When delafossite CuFeO2 is calculated with r2SCAN, the shear modulus is 49 GPa and the Young's modulus (Y) is 134 GPa.
When the (111) surface of Fe15Rh8B6 in Fm-3m is calculated with r2SCAN, the WF is 4.63 eV.